{"compound": "clean W(110) compared with amorphous SiO2 with an OH density of 4.1 nm⁻²", "system": "initial uptake of (cyclopentadienyl)tris(dimethylamido)hafnium after the inhibitor C6H6 (100 Pa; a layer with a one-molecule gap in each cell wherever it stays), precursor supplied at 10 Pa", "method": "transition-state theory on rev-vdW-DF2//r²SCAN+rVV10 (no better than guessing on published processes)", "remark": "this method missed its lab check on sticking probabilities; first steps on ideal surfaces, not a film's selectivity; one patch of a glass that a learned potential made; the slab has a lower form; this approach missed its lab check on selectivity; uptake on W(110) is rough", "log10 of the uptake selectivity for W(110) over SiO2 (ratio of rates) at 250 °C": -5.2, "log10 of the uptake selectivity for W(110) over SiO2 (ratio of rates) at 350 °C": -6.1}